Simulation summary

Within SCAN, BAlAsSb (P3m1, #156) is found to have an effective mass of electrons of 0.25 mₑ.
In₂Ga₃P₂As₃ (Imm2, #44) was studied in DFT-LDA, where its calculated energy gap equals 0.2 eV.
RuFe₆ (C2/m, #12) was studied in DFT (PBEsol), where its density of states within about 0.2 eV of the Fermi energy equals 0.992 states/eV per atom, its spin polarization near the Fermi level equals 24.55 % and its maximum spin magnetic moment on a single atom equals 2.300 Bohr magnetons.
W3MoO12 (Pmm2) (-3% uniaxial strain along [010]) was studied in DFT (PBEsol), where its a equals 5.383 angstrom, its b-axis length equals 10.29 angstrom, its lattice parameter c equals 3.984 angstrom, its crystal density equals 6.320 g/cm³, its mean nearest-neighbour (NN) spacing equals 1.811 angstrom and its shortest O–neighbor distance in the first coordination shell equals 1.711 angstrom.